DFT results

| Compound | Space group | Theory | Result |
|---|---|---|---|
| Sr2TiGeO6 | P4/mmm | r2SCAN, of the electrons alone, at long wavelengths | n 2.206; optical birefringence 0.041 |
| CaPb2F6 | I4/mmm | r²SCAN | atomic volume 16.0 Å³/atom |